transition-state theory on optB88-vdW//r2SCAN+rVV10 predicts that the reaction O-H* + MoO2Br2 → O-MoO2Br* + HBr on amorphous SiO2 with 4.1 OH per 100 Å² of surface (1.45 nm² periodic slab, gas held at 10 Pa) (remark: r2SCAN+rVV10 missed its lab check on sticking probabilities; one patch of a glass that a learned potential made; the slab has a lower form) has a base-10 logarithm of the per-site net rate in s⁻¹ at 150 °C, assuming no competing reactions of -0.9, a base-10 logarithm of the per-site net rate in s⁻¹ at 250 °C, assuming no competing reactions of -1.0, a base-10 logarithm of the per-site net rate in s⁻¹ at 350 °C, assuming no competing reactions of -1.1 and a base-10 logarithm of the per-site net rate in s⁻¹ at 450 °C, assuming no competing reactions of -1.1.